Calculated properties

hydroxylated α-Al2O3(0001), with 15.3 bridging OH per nm², reaction O-H* + GeH4 → O-GeH3* + H2 (first ligand exchange), 1.37 nm² cell; HSE06-D3(BJ)//r2SCAN+rVV10 (remark: r2SCAN+rVV10 missed its lab check on barriers); transition-state energy above the adsorbed reactants: 2.08 eV; transition-state energy relative to the separated reactants: 1.72 eV; Ea,rev (from adsorbed products): 1.81 eV; largest energy rise from any state to any later state along the reaction coordinate, including product desorption: 2.08 eV
bare (0001) surface of α-quartz SiO₂, capped by siloxane (Si–O–Si) bridges, etch step (*O)SiF3 + H2O(g) → *OH + SiF3(OH)(g) (H2O breaking the last Si-O back bond; once the site has reacted with 3 HF), 1.44 nm² slab model; RPBE//r2SCAN+rVV10 (remark: r2SCAN+rVV10 missed its lab check on barriers); intrinsic activation barrier (referenced to the adsorbed reactants): 1.37 eV; transition-state energy relative to the separated reactants: 1.14 eV; reverse barrier height measured from the adsorbed product state: 1.43 eV
hydroxylated m-HfO₂(1̄11) with 2.3 terminal and 2.3 bridging OH per nm², reaction O-H* + SiH3Me → O-SiH2Me* + H2 (first ligand exchange), lateral cell size 1.31 nm²; RPBE//r2SCAN+rVV10 (remark: r2SCAN+rVV10 missed its lab check on barriers); transition-state energy above the adsorbed reactants: 0.79 eV; transition-state energy relative to the separated reactants: 1.00 eV; Ea,rev (from adsorbed products): 1.42 eV; largest energy rise from any state to any later state along the reaction coordinate, including product desorption: 1.00 eV
Si(100)-(2×1):H with one H per dimer atom, etch step (*Si)2(*SiH)SiF + HF(g) + H2O(g) → (*Si)2SiF2 + *SiH2 + H2O(g) (HF breaking the Si-Si dimer bond, with H2O as the proton's relay; doped with As; As in place of a subsurface Si, two bonds from the site), 1.18 nm² slab model; r2SCAN+rVV10 (remark: this method missed its lab check on barriers; a higher saddle may lie on the way; a state is metallic, and so sensitive to the k-mesh; for very heavy doping, and the dopant's effect is uncertain by about 0.1 eV; the saddle covers only part of the step); intrinsic activation barrier (referenced to the adsorbed reactants): 1.14 eV
β-Si₃N₄(0001) terminated with 6.0 NH₂ and 6.0 NH groups per nm², reaction Si-N-H* + WF6 → Si-N-WF5* + HF (next cycle's ligand exchange; following N-H* + SiCl4 → N-SiCl3* + HCl and then N-SiCl3* + NH3 → N-SiCl2(NH2)* + HCl and then N-SiCl2(NH2)* + NH3 → N-SiCl(NH2)2* + HCl and then N-SiCl(NH2)2* + NH3 → N-Si(NH2)3* + HCl; the grafted Si is bonded to one NH of the surface), lateral cell size 1.50 nm²; HSE06-D3(BJ)//r2SCAN+rVV10 with a ωB97M-V cluster correction (remark: r2SCAN+rVV10 missed its lab check on barriers); transition-state energy above the adsorbed reactants: 1.25 eV; transition-state energy relative to the separated reactants: 0.12 eV; Ea,rev (from adsorbed products): 0.57 eV; largest energy rise from any state to any later state along the reaction coordinate, including product desorption: 1.25 eV
mixed OH- and H-terminated Ge(100)-(2×1), one of each on every dimer, OH all on one side of the dimer row, reaction O-H* + Si2Cl6 → O-Si(SiCl3)Cl2* + HCl (first ligand exchange; SiCl3 = trichlorosilyl), lateral cell area of 1.28 nm²; rev-vdW-DF2//r2SCAN+rVV10 (remark: r2SCAN+rVV10 missed its lab check on barriers; a barrierless path may exist; a lower path may exist); forward barrier, highest climb from a minimum to a saddle point: 0.30 eV; transition-state energy relative to the separated reactants: -0.40 eV; activation energy of the reverse reaction starting from the adsorbed products: 0.50 eV; overall barrier height, largest energy difference between any state and a later, higher one, counting desorption: 0.30 eV